First-principles data

We ran DFT-r2SCAN on AlK2RbF6 in P21/c and found that its 4p orbital population per Rb atom (occupied states) is 6.0, its mean energy of the filled rubidium 4p states measured from the valence band edge is -7.08 eV, its 3p orbital population per K atom (occupied states) is 6.0, its mean energy of the filled potassium 3p states measured from the valence band edge is -9.74 eV, its 3p orbital population per Al atom (occupied states) is 0.5 and its mean energy of the filled aluminum 3p states measured from the valence band edge is -2.50 eV.